DFT results

Calculations on CdPbSSe [Pmm2] with r2SCAN (remark: doubtful) yield a hole mass (harmonic mean over directions) of 0.735 m_e.